one Re atom on suspended single-layer 1H-WSe₂ with one O substituting for Se on the upper side, at the energy maximum along the penetration reaction coordinate | r²SCAN+rVV10 | shortest Re–Se interatomic distance: 2.45 angstrom | energy penalty for distorting the sheet: 6.40 eV